DFT results

a-InGaZnO4 obtained at a quenching rate of 3 K ps⁻¹, Ga atom (bonded to 4 O; 4.00 Å from the defect) at an O vacancy (charge 0; the missing O was bonded to 2 In, 1 Ga and 1 Zn; nearest metals Ga at 1.5 Å, Zn at 1.8 Å, In at 2.0 Å, In at 2.5 Å and Zn at 3.3 Å) by HSE06 on r2SCAN geometries (remark: such values missed their lab check; a learned potential made the glass) -> NQCC C_Q for Ga-71 13.0 MHz
non-crystalline In-Ga oxide of metal composition In:Ga = 1:2, Ga atom (bonded to 4 O at 1.81 to 1.93 Å), pristine, quenched model 2 by LAK on r2SCAN geometries (remark: such values missed their lab check; a learned potential made the glass) -> NQCC C_Q for Ga-71 -23.0 MHz
a-InGaZnO (In:Ga:Zn = 4:2:3), Ga atom (bonded to 4 O; 3.15 Å from the defect) at an O vacancy holding two H (charge +2; as one H on metal and a hydroxyl; the missing O was bonded to 3 In; nearest metals In at 2.1 Å, In at 2.5 Å, Zn at 2.8 Å, In at 2.9 Å and Zn at 3.4 Å) by r²SCAN (remark: such values missed their lab check; a learned potential made the glass) -> NQCC C_Q for Ga-71 -13.8 MHz, asymmetry parameter of the nuclear quadrupole interaction 0.47
amorphous Ga-Zn oxide (Ga:Zn = 5:1), Ga atom (bonded to 4 O; 3.76 Å from the defect) at an O vacancy holding one H (charge -1; as H on metal; the missing O was bonded to 3 Ga; nearest metals Ga at 1.6 Å, Ga at 1.8 Å, Ga at 2.1 Å, Ga at 3.4 Å and Ga at 3.4 Å) by r²SCAN (remark: such values missed their lab check; a learned potential made the glass; metals trap two of the electrons, and in HSE06 such forms are almost never as stable as charge +1) -> NQCC C_Q for Ga-71 21.4 MHz, asymmetry parameter of the nuclear quadrupole interaction 0.64
a-InGaZnO (In:Ga:Zn = 10:1:1), Ga atom (with a share of the trapped electrons; neighbours O at 1.85 and 1.86 Å; nearest metal In at 2.90 Å; 2.86 Å from the defect) at an O vacancy holding one H (charge -1; as H on metal; the missing O was bonded to 3 In; nearest metals In at 2.1 Å, In at 2.2 Å, In at 2.4 Å, Ga at 2.9 Å and In at 3.5 Å) by HSE06 on r2SCAN geometries (remark: such values missed their lab check; a learned potential made the glass; it may ionize in a larger cell; metals trap two of the electrons, and in HSE06 such forms are almost never as stable as charge +1; includes a lasting rearrangement of the glass) -> NQCC C_Q for Ga-71 53.3 MHz, asymmetry parameter of the nuclear quadrupole interaction 0.04
non-crystalline In-Ga oxide of metal composition In:Ga = 1:1, Ga atom (bonded to 4 O at 1.78 to 1.92 Å), pristine, quenched model 1 by LAK on r2SCAN geometries (remark: such values missed their lab check; a learned potential made the glass) -> NQCC C_Q for Ga-71 -24.3 MHz
a-InGaZnO (In:Ga:Zn = 1:3:2), Ga atom (bonded to 4 O; 3.81 Å from the defect) at an O vacancy (charge 0; the missing O was bonded to 2 In, 1 Ga and 1 Zn; nearest metals In at 1.8 Å, In at 1.9 Å, Ga at 2.2 Å, Zn at 2.5 Å and Ga at 3.6 Å) by r²SCAN (remark: such values missed their lab check; a learned potential made the glass) -> NQCC C_Q for Ga-71 9.5 MHz, asymmetry parameter of the nuclear quadrupole interaction 0.12
amorphous In-Ga-Zn oxide (In:Ga:Zn = 2:1:1), Ga atom (bonded to 4 O at 1.81 to 1.89 Å), defect-free, quenched sample 6 by r2SCAN with semicore states (remark: such values missed their lab check; a learned potential made the glass) -> NQCC C_Q for Ga-71 22.8 MHz
non-crystalline Ga-Zn oxide of metal composition Ga:Zn = 1:1, Ga atom (bonded to 4 O at 1.81 to 1.92 Å), pristine, quenched model 1 by HSE06 on r2SCAN geometries (remark: such values missed their lab check; a learned potential made the glass) -> NQCC C_Q for Ga-71 -20.7 MHz
a-InGaZnO (In:Ga:Zn = 2:2:1), Ga atom (bonded to 4 O at 1.79 to 1.89 Å), pristine, quenched model 4 by HSE06 on r2SCAN geometries (remark: such values missed their lab check; a learned potential made the glass) -> NQCC C_Q for Ga-71 -13.3 MHz
a-InGaZnO (In:Ga:Zn = 1:1:2), Ga atom (bonded to 4 O at 1.84 to 1.91 Å), pristine, quenched model 6 by r2SCAN with semicore states (remark: such values missed their lab check; a learned potential made the glass) -> NQCC C_Q for Ga-71 7.1 MHz
amorphous In-Ga-Zn oxide (In:Ga:Zn = 2:1:3), Ga atom (bonded to 5 O; to 4 O without the defect; 3.12 Å from the defect) at an O vacancy holding one H (charge +1; as H on metal; the missing O was bonded to 1 In and 2 Zn; nearest metals Zn at 2.0 Å, Zn at 2.2 Å, In at 2.5 Å, Zn at 3.0 Å and In at 3.1 Å) by r²SCAN (remark: such values missed their lab check; a learned potential made the glass) -> NQCC C_Q for Ga-71 13.8 MHz, asymmetry parameter of the nuclear quadrupole interaction 0.69
amorphous In-Ga-Zn oxide (In:Ga:Zn = 1:2:1), Ga atom (bonded to 5 O; 2.99 Å from the defect) at an O vacancy holding two H (charge 0; as two H on metals; the missing O was bonded to 1 Ga and 3 Zn; nearest metals Zn at 1.7 Å, Zn at 1.9 Å, Zn at 1.9 Å, Ga at 2.4 Å and In at 3.5 Å) by HSE06 on r2SCAN geometries (remark: such values missed their lab check; a learned potential made the glass; includes a lasting rearrangement of the glass) -> NQCC C_Q for Ga-71 14.5 MHz
amorphous Ga2O3, Ga atom (bonded to 4 O at 1.82 to 1.87 Å) (the 2nd highest in coupling of 3 such), defect-free, quenched sample 2 by HSE06 on r2SCAN geometries (remark: such values missed their lab check; a learned potential made the glass) -> NQCC C_Q for Ga-71 -13.7 MHz
non-crystalline Ga-Zn oxide of metal composition Ga:Zn = 1:2, Ga atom (bonded to 4 O; 3.93 Å from the defect) at an O vacancy holding one H (charge +1; as H on metal; the missing O was bonded to 4 Zn; nearest metals Zn at 1.8 Å, Zn at 2.0 Å, Zn at 2.5 Å, Zn at 3.0 Å and Ga at 3.0 Å) by HSE06 on r2SCAN geometries (remark: such values missed their lab check; a learned potential made the glass) -> NQCC C_Q for Ga-71 -14.2 MHz
a-InGaZnO (In:Ga:Zn = 1:4:1), Ga atom (bonded to 5 O at 1.89 to 2.01 Å), pristine, quenched model 2 by r2SCAN with semicore states (remark: such values missed their lab check; a learned potential made the glass) -> NQCC C_Q for Ga-71 -20.1 MHz